First-principles data

r2SCAN run on Y2(CN2)3 (C2/m), native carbon interstitial finished: C–host binding energy for a single guest atom = -4.46 eV, change in cell volume induced by one extra carbon atom = -0.7 Å3, change in total magnetic moment of the cell on adding one C atom = 0.00 μ_B
r²SCANh run on Bi17Sc6GaO36 (P1) finished: net magnetization = 0.0 μB per atom
a fit to the RPA's screening (on r²SCAN's bands) run on CaSc2O4 (Pnma) finished: inverse screening length = 1.46 Å⁻¹
r2SCAN run on ThPd2Si2 (I4/mmm) finished: energy cost of the most favourable interchange of two atoms of different species = 1.59 eV
r2SCAN run on PbCeN (001) (P4/nmm) finished: work function φ = 3.8 eV
r²SCANh run on Zn16Si8O31S (P1) finished: ΔEf = -2.2 eV/atom
r2SCAN run on TiTa2W2Cu2 (I4/mmm) finished: calculated bandgap = 0.0 eV
r²SCAN+rVV10 run on pseudobrookite-type CoTi2O5 finished: ΔEf = -2.8 eV/atom